Calculated properties

Formula  Space group  System  Functional  Energy of substitution [eV]
NbO  Pm-3m  Sc substituting for Nb, 1 in 12  HSE  -1.6
Pd5In  R32  Au_{Pd} (next to 2 In and 10 Pd), 1 in 20  PET-OMAD-S (machine-learned potential)  -0.1